Simulation summary

r²SCAN+rVV10 gives single Ti atom on a suspended 1T-PtSe2 monolayer containing a single Pt vacancy (where it lands from above) (remark: this method missed its lab check; the atom pulls one of the sheet's from its place) a height above the mid-plane of the sheet of 0.13 angstrom.

r²SCAN+rVV10 gives single Ca atom on defective monolayer h-BN (free-standing, single N vacancy) (where it lands from above) (remark: this method missed its lab check) a height above the mid-plane of the sheet of 2.29 angstrom.

r²SCAN+rVV10 predicts that isolated Sc atom on defective free-standing ML 1T-PtSe2 (one V_Se, upper Se sublayer) (where it lands from below) (remark: this method missed its lab check) has a height above the mid-plane of the sheet of -1.53 angstrom.

r²SCAN+rVV10 gives one Mn adatom on free-standing monolayer h-BN with a Stone-Wales defect (at the transition state for passing through) (remark: the atom heals the defect) a height above the mid-plane of the sheet of 1.89 angstrom, a net Bader charge of Mn of 0.53 e, a site-projected moment of Mn (Hirshfeld scheme) of 5.14 Bohr magnetons, a net magnetic moment (spin) of 5 Bohr magnetons, a r_min(Mn–N) of 2.15 angstrom and a r_min(Mn–B) of 2.23 angstrom.

r²SCAN+rVV10 gives single Ta atom on defective monolayer h-BN (free-standing, single N vacancy) (where it lands from below) (remark: this method missed its lab check) a height above the mid-plane of the sheet of -1.82 angstrom.

r²SCAN+rVV10 gives one In atom on defective free-standing monolayer 1H-MoS2 (a single V_S in the upper face) under 4% biaxial tension (at the transition state for passing through) a height above the mid-plane of the sheet of -2.24 angstrom, a net Bader charge of In of 0.77 e, a site-projected moment of In (Hirshfeld scheme) of 0.15 Bohr magnetons, a net magnetic moment (spin) of 1 Bohr magnetons, a r_min(In–S) of 2.41 angstrom and a r_min(In–Mo) of 2.69 angstrom.

r²SCAN+rVV10 gives one Cr atom on free-standing monolayer 1H-MoSe2 with one Se vacancy in the upper face (at the transition state for passing through) a height above the mid-plane of the sheet of 0.51 angstrom, a net Bader charge of Cr of 0.79 e, a site-projected moment of Cr (Hirshfeld scheme) of 2.33 Bohr magnetons, a net magnetic moment (spin) of 2 Bohr magnetons, a r_min(Cr–Se) of 2.29 angstrom and a r_min(Cr–Mo) of 2.31 angstrom.

r²SCAN+rVV10 gives one Sn atom on free-standing monolayer 1H-MoS2 with two neighbouring S vacancies in the upper face (where it lands from below) (remark: this method missed its lab check) a height above the mid-plane of the sheet of -3.31 angstrom.